compound; space group; system; method; Bader charge of Cu at the lowest-energy site in the fault [e]; minimum Cu–Si separation for the most stable site within the fault [Å]; QTAIM charge of Cu at a site remote from the fault [e]; minimum Cu–Si distance far from the fault plane [Å]
Si (elemental silicon); Fd-3m, No. 227; Cu interstitial at the (111) CTB, in the q = +1 charge state; r²SCAN (VASP); 0.2; 2.413; 0.2; 2.415